Simulation summary

r²SCAN run on diamond cubic Si (Fd-3m), Pd on Si's site, neutral (remark: rough, as its electronic state depends on the k-points) finished: Pd displacement from the ideal lattice site = 0.21 Å
r²SCAN run on diamond-cubic Ge (Fd3̄m, #227), Pd_Ge defect, neutral charge state (remark: rough, as its electronic state depends on the k-points; rough, as its distortion may be an artifact of one k-point) finished: Pd displacement from the ideal lattice site = 0.13 Å
r²SCAN run on 4H-SiC (P63mc), Pd on C's site, 4H polytype, hexagonal (h) C site, charge +2 finished: Pd displacement from the ideal lattice site = 0.02 Å